With transition-state theory on ωB97M-V//r2SCAN+rVV10, we obtain for the ligand transfer F* + SiHCl(CH3)2 → H* + SiFCl(CH3)2, which hands H to a top Al atom (originally bonded to 3 O and 3 F) on fluorinated α-Al2O3(0001), with 15.3 F per nm² (1.37 nm² cell) (remark: r2SCAN+rVV10 missed its lab check on barriers) a lg(k/s⁻¹) at 150 °C, reactant already adsorbed of -22.2, a lg(k/s⁻¹) at 250 °C, reactant already adsorbed of -15.6 and a lg(k/s⁻¹) at 350 °C, reactant already adsorbed of -11.0. Calculations on the reaction N-H* + Mo(NMe2)4 → N-Mo(NMe2)3* + HNMe2 (Mo(NMe2)4 = tetrakis(dimethylamido)molybdenum) on β-Si3N4(0001) with 6.0 OH and 6.0 NH per nm² (1.50 nm² cell, gas at 10 Pa) with transition-state theory on HSE06-D3(BJ)//r2SCAN+rVV10 (remark: r2SCAN+rVV10 missed its lab check on sticking probabilities; a higher saddle may lie on the way; an unconfirmed saddle; its electronic state is in doubt; the slab has a lower form; with estimated vibrations) yield a log10 of the rate constant from the adsorbed state in s⁻¹ at 250 °C of -2.8. With HSE06 ΔSCF on r2SCAN+rVV10 geometries, we obtain for a C atom (in C2H3O2; bonded to 3 H and C) of reacted acetic acid (split into C2H3O2 (on Hf) and H (on O)) on amorphous HfO2 with 6.7 F per nm² (coverage 0.84 per nm²) (remark: not checked against measurements; one small patch, and a learned potential made the glass; the surface is metastable, as it has a lower form; other products may be lower) a BE(C 1s) − BE(C 1s, C bonded to 3 H and C in AcOH gas) of -0.45 eV. Calculations on an isolated pair of neutral B and Xe atoms (lowest electronic state found, classical scattering by the repulsive part of the potential, by centre-of-mass energy) with scalar-relativistic CCSD(T) (remark: not checked against measurements; less sure, as one determinant describes the pair poorly) yield a transport cross-section σtr at E = 300 eV of 1.65 Å², a transport cross-section σtr at E = 1000 eV of 0.738 Å² and a transport cross-section σtr at E = 3000 eV of 0.307 Å². With vdW-DF2, we obtain for Hf(MeCp)2Me(OMe) adsorbed on Mo(110), with half a layer of O in threefold hollows (2×1) (molecular adsorption, coverage 0.55 nm⁻²) (remark: not checked against measurements; at best metastable, as a reacted form is lower in r2SCAN+rVV10) an adsorption energy, negative when adsorption is favourable of -0.96 eV. With optB88-vdW//r2SCAN+rVV10, we obtain for the reaction Ru(EtCp)(NC4H4) → Ru(EtCp)* + NC4H4* (Ru(EtCp)(NC4H4) = (ethylcyclopentadienyl)(pyrrolyl)ruthenium) on Cu(111) (clean surface) (supercell area of 0.88 nm²) (remark: r2SCAN+rVV10 missed its lab check on barriers) an ETS − E(separated reactants) of -0.17 eV. With CCSD(T)//ωB97X-D3(BJ), we obtain for the gas-phase dissociative electron attachment e⁻ + ZrCpCl → ZrCp⁻ + Cl (remark: not checked against measurements) a thermodynamic energy threshold E_thr at 0 K of 4.78 eV. Calculations on gaseous Si(vinyl)F3 (name: trifluoro(vinyl)silane) with ωB97M-V//ωB97X-D3(BJ) (remark: not checked against measurements; the ion is at best metastable; a dipole-bound anion wouldn't show in this basis) yield an AEA of -0.11 eV. With r2SCAN+rVV10//rev-vdW-DF2, we obtain for the reaction SiCl* + H* → HCl* + Si* on Si-terminated tetragonal MoSi2(112) precovered with 7.3 Si per nm² (A = 1.24 nm²) (remark: the same calculation in rev-vdW-DF2 missed its lab check on clean surfaces' barriers; the barrier may be too high, as the path starts above the reactants' lowest state; the surface itself rearranges; the layer rearranges into a lower form than its reference; the search may have missed a lower arrangement of the layer) a coverage-induced shift of the transition-state energy from its clean-surface value, both relative to the gas phase of 0.51 eV. With DFT-HSE06, we obtain for Yb-doped monoclinic Hf0.5Zr0.5O2 (P21/c) with Yb on 6.25% of cation sites and charge-compensating vacancies on 1.56% of O sites (unstressed, disorder represented by a single Hf15Zr15Yb2O63 quasirandom cell) (remark: not checked against measurements; 4f levels left out) a theoretical electronic band gap (counting any defect levels) of 4.98 eV. With r2SCAN with a full core hole, we obtain for an O atom (neighbours In at 2.13 Å (which has 5 O), In at 2.20 Å (6 O), In at 2.22 Å (5 O), In at 2.52 Å (6 O); 2.34 Å from the defect) at an O vacancy (charge +2; the missing O was bonded to 3 In and 1 Zn; nearest metals In at 2.1 Å, Zn at 2.1 Å, In at 2.3 Å, In at 2.7 Å and In at 3.3 Å) in a-InGaZnO (In:Ga:Zn = 2:1:2) (spectrum broadened by 1 eV, photon energies calibrated using the experimental ZnO peak) (remark: not checked against measurements; a learned potential made the glass) a cross section at the 1st of 4 maxima in the O K-edge NEXAFS spectrum of 0.99 Mb, an oxygen K-edge photoabsorption cross section at peak 2 of 4 of 0.62 Mb, a maximum cross-section of the 3rd of 4 peaks in the O K-edge absorption spectrum of 0.84 Mb and a cross section at the 4th of 4 maxima in the O K-edge XANES of 0.37 Mb. Calculations on an O atom (neighbours In at 2.10 Å (which has 5 O), In at 2.15 Å (5 O), In at 2.21 Å (5 O), In at 2.52 Å (6 O); 2.56 Å from the defect) at an O vacancy (charge 0; the missing O was bonded to 3 In; nearest metals In at 1.5 Å, In at 2.1 Å, In at 2.5 Å, Zn at 2.8 Å and Zn at 3.3 Å) in a-InGaZnO (In:Ga:Zn = 4:2:3) with HSE06 ΔSCF on r2SCAN geometries (remark: not checked against measurements; a learned potential made the glass) yield a XPS chemical shift ΔEb of the O 1s level relative to its mean in the defect-free film of -0.74 eV. Calculations on a vacancy of Ge in rutile GeO2 (space group P42/mnm) (charge -2, spin 1, about Ci symmetry, nucleus: O with 2 Ge at 1.77 to 1.78 Å, 2.77 Å from the atom with the most spin, mean of 2 alike) with DFT-HSE06 yield a smallest-magnitude principal value of the ¹⁷O hyperfine tensor of -1.65 MHz, an intermediate-magnitude principal value of the ¹⁷O hyperfine tensor of -2.21 MHz, a ¹⁷O principal hyperfine coupling constant (largest in magnitude) of -6.90 MHz and a core-polarization contribution to the ¹⁷O isotropic hyperfine coupling constant of 1.30 MHz. With r2SCAN+rVV10, we obtain for a C atom (bonded to 3 H and C; 2.1 Å above the adsorbate-free surface's top heavy atom) of intact adsorbed InEt3 on clean amorphous InGaZnO4 surface (θ = 0.86 nm⁻²) (remark: one small patch, and a learned potential made the glass; at best metastable, as a reacted form is lower) a min. C-H bond distance of 1.09 Å, a d_max(C–H) of 1.10 Å and a C–C bond length of 1.53 Å. Calculations on *AlFI2 → *AlFI + *I on Al3Ti(110) (Al-terminated) with r2SCAN+rVV10//rev-vdW-DF2 (remark: the same calculation in rev-vdW-DF2 missed its lab check) yield a transition-state energy relative to the adsorbed reactant of 0.21 eV and an ETS − E(gas-phase reactant) of -2.34 eV. Calculations on substitutional Zr in diamond-cubic Ge (charge q = 0, with off-site relaxation of Zr) with DFT-r2SCAN yield a Zr self-force constant along the softest principal axis of 4.5 eV/Å², an intermediate principal on-site spring constant k_mid of zirconium of 15.7 eV/Å² and a largest eigenvalue of the on-site force-constant matrix of Zr of 15.7 eV/Å². Calculations on the 180° domain boundary on (11-20) in wurtzite Al0.583Mg0.208Ti0.208N (armchair inversion domain wall, one random 240-site supercell) with LDA on r2SCAN+rVV10 geometries (remark: not checked against measurements) yield a domain wall energy of 223 mJ/m² and an average Peierls-type barrier for one-step motion of a flat domain wall of 193 mJ/m². With rev-vdW-DF2//r2SCAN+rVV10, we obtain for the reaction Ge2H6(g) → Ge2H5* + H* (dissociative adsorption) at two neighbouring rebonded atoms at a step's foot (bare Si and bare Si) on otherwise H-covered Si(001)-(2×1) with SB steps (rebonded) (surface supercell of 4.73 nm²) (remark: r2SCAN+rVV10 missed its lab check on barriers; the saddle may be that of another motion) an Ea from the adsorbed state of 0.04 eV, a saddle-point energy relative to the separated reactants of -0.60 eV, an activation energy for the back reaction of 2.16 eV and an energetic span δE, max(Ej − Ei) with state j after state i of 0.04 eV. Calculations on the reaction Al(N(CH3)2)3I* → Al(N(CH3)2)2I* + N(CH3)2* on Al-terminated θ-CuAl2(001) with rev-vdW-DF2 (remark: this method puts whole depositions too far uphill) yield a reaction energy E_rxn, non-interacting separate adsorbates of -0.16 eV. Calculations on the reaction P-O + NH3 → P-NH2 + H-O of one molecule with one P-O bond in P-doped silica glass (PSG, atomic P/Si = 1/8, Si32P4O74 supercell) (one site selected for a low-lying product, d(P–O) = 1.58 Å, ∠P–O–Si = 147°, attacked P with 4 O neighbors, leaving O with 1 P and 1 Si) with transition-state theory on r2SCAN+rVV10 (remark: not checked against measurements; the glass is a bond-switching model; other bonds change too; the highest of 2 saddles; the H passes by way of another atom; a higher saddle may lie on the way; no tunnelling or back reaction) yield a log10 per-bond rate (s⁻¹, equilibrated with 1 bar of gas, 400 °C) of -3.5 and a log10 per-bond rate (s⁻¹, equilibrated with 1 bar of gas, 900 °C) of 0.2. With DD-PBE0, we obtain for N on O's site in amorphous In-Ga-Zn oxide (In:Ga:Zn = 3:2:1) (at an O site originally bonded to Ga at 1.88 Å, Zn at 1.98 Å, In at 2.36 Å, In at 2.58 Å) (remark: a learned potential made the glass; not checked against measurements, and a related check on crystals missed; one site in one model) a (+1/-1) CTL below the CBM of 1.34 eV and a (+1/-1) CTL above the VBM of 1.92 eV. Calculations on Mo3Al8 (space group C2/m, monoclinic) ((001)-oriented single crystal, current direction [010], completely diffuse boundary scattering at the surfaces) with r2SCAN + a Boltzmann size-effect model (remark: not checked against measurements; its bulk resistivity comes from a calculation that missed its lab check; it has a gap in HSE06, so may be no metal) yield a 295 K resistivity of a 5 nm-thick film of 1260 micro-ohm cm, a 295 K resistivity of a 10 nm-thick film of 874 micro-ohm cm and a 295 K resistivity of a 20 nm-thick film of 643 micro-ohm cm. Calculations on the fifth transition state in the aqueous cleavage of the Si-O bond of Si(NH2)2(OH)-OSiH3 (a cluster model of silicon oxynitride) by H3PO4 (3 further explicit waters, etchant at 1 mol/L, associative path; at this point: Si-O breaks) with B3LYP-D4/C-PCM yield a silicon–oxygen separation along the bond to the leaving group of 2.709 Å and an imaginary-mode frequency νi (magnitude) of 71 1/cm. With DFT-HSE06, we obtain for calcium-doped wurtzite Zn0.67Mg0.33O (8.33% of cation sites) (zero pressure, one Zn28Mg16Ca4O48 SQS, single-domain state) (remark: the same calculation in r2SCAN+rVV10 missed its lab check) a piezo coefficient d33 of 17.6 pm/V, a piezo coefficient d31 of -7.5 pm/V, a piezo coefficient d15 of -9.0 pm/V and a d33,f (clamped film, along c) of 8.75 pm/V. With DFT-HSE06, we obtain for an aluminum–nitrogen divacancy in 2H-AlN (charge -1, spin 1/2, about Cs symmetry, nucleus: Al with 4 N at 1.88 to 1.90 Å, 3.02 Å from the atom with the most spin, mean of 2 alike) a ²⁷Al CQ of -2.22 MHz, a quadrupolar asymmetry parameter ηQ of 0.78, a ∫(ρ↑ − ρ↓) dV over the atom's Voronoi cell of 0.002 electrons, a site-projected net spin of s character (PAW sphere) of 0.001 electrons and a Np↑ − Np↓ in the atom's PAW sphere of 0.001 electrons. Calculations on the VCl2(SH)⁺ + Cl + 2e⁻ channel in electron ionization of gaseous VCl3(SH) with ωB97M-V//ωB97X-D3(BJ) (remark: not checked against measurements; the double hybrid and the other functionals disagree) yield a thermodynamic energy threshold E_thr at 0 K of 12.11 eV. With DFT-HSE06, we obtain for a nitrogen–silicon divacancy in Si2N2O (space group Cmc21, orthorhombic) (charge +1, spin 1, about C1 symmetry, nucleus: Si with 2 O at 1.63 to 1.64 Å and 2 N at 1.72 to 1.93 Å, part of the defect, 3.31 Å from the atom with the most spin) (remark: the isotropic part lacks core polarization) a ²⁹Si HFC Axx (principal value of smallest magnitude) of -6.10 MHz, a median-magnitude eigenvalue of A(²⁹Si) of -7.10 MHz and a ²⁹Si A-tensor eigenvalue of greatest magnitude of -11.4 MHz. With rev-vdW-DF2 in Quantum ESPRESSO on VASP's geometries, we obtain for a bilayer of α-In2Se3 (fourfold side down) in AbBcA BaAcB stacking (registry given bottom first, anions in caps) (remark: not checked against measurements; rough, as the gap is nearly or fully closed; a layer's own planes slip at some shifts, so it may keep its form only by symmetry) an electrostatic potential offset between vacuum plateaus (top minus bottom) of -1890.3 mV. With a collision-limit estimate on r2SCAN-D4//PBE0-D3(BJ), we obtain for the gas-phase reaction Si(iPr)F3 → SiF3 + iPr (remark: not checked against measurements) a log10 of the upper limit to the high-pressure-limit rate constant (s⁻¹) at 200 °C of -19.5, a log10 of the upper limit to the high-pressure-limit rate constant (s⁻¹) at 300 °C of -12.7 and a log10 of the upper limit to the high-pressure-limit rate constant (s⁻¹) at 400 °C of -7.9. With a mean-field microkinetic model on rev-vdW-DF2 (worse than guessing on published processes), we obtain for thermal ALD of iridium films on Ir(111) from IrCl(CO)3, with SiH(CH3)3 as the second reactant (doses: 10 Pa for 2 s then 100 Pa for 10 s, with 5 s purges) (remark: this model missed its lab check; the model has no sink for the precursor's carbon, so any that stays limits growth; no growth of Ir, with solid C favoured; that may be false, as this functional puts deposition too far uphill; not yet steady) a net areal density of Ir atoms added per cycle at 100 °C of 0.00 atoms/nm². With DFT (LDA), we obtain for wurtzite Al0.83Sc0.17N with In on 4.17% of the cation sites (stress-free, one quasi-random Al38Sc8In2N48 cell) (remark: not checked against measurements) a lattice constant a of 3.175 Å and a c-axis length of 5.002 Å. Calculations on an unsupported (100) nanosheet comprising 6 cationic layers of orthorhombic Pca21-ZrO2 (clean slab at -3% equibiaxial strain, polar axis along [001]) with one-shot HSE06 on r2SCAN+rVV10 orbitals and geometries (remark: not checked against measurements; the k-mesh can miss a band edge) yield an energy from the valence band maximum to the vacuum level (average of both surfaces) of 8.62 eV, a mean of the top- and bottom-surface EAs of 3.19 eV and a theoretical electronic band gap (counting any surface states) of 5.43 eV.